First-principles data

With ωB97M-V//PBE0-D3(BJ), we obtain for the gas-phase reaction LaCp3 + HF → LaCp2F + CpH (remark: not checked against measurements) a reaction enthalpy at 298 K of -7.7 kJ/mol, a Gibbs energy of reaction at 298 K and 1 bar of -29 kJ/mol, a Gibbs energy of reaction at 500 K and 1 bar of -43 kJ/mol and a Gibbs energy of reaction at 700 K and 1 bar of -56 kJ/mol.
With PW6B95-D3(BJ)//ωB97X-D3(BJ), we obtain for the gas-phase reaction WCl5 + Si(O)(OSiH3)2 → W(OSiCl(OSiH3)2)Cl4 (second reactant: a molecular model of a silanone, which is an Si=O; surface modeled: silica) (remark: not checked against measurements; strong spin-orbit coupling is left out) a reaction enthalpy at 298 K of -326.6 kJ/mol.
Calculations on the gas-phase reaction SiCl(CH3)3 → Si(CH2)(CH3)2 + HCl with ωB97M-V//PBE0-D3(BJ) (remark: not checked against measurements) yield a reaction enthalpy at 298 K of 327.1 kJ/mol.
With PBE0-D3(BJ), we obtain for the gas-phase reaction SiF3CH3 → SiF2CH2 + HF (remark: not checked against measurements) a reaction enthalpy at 298 K of 427.4 kJ/mol and a reaction entropy at 298 K and 1 bar of 149 J/(mol K).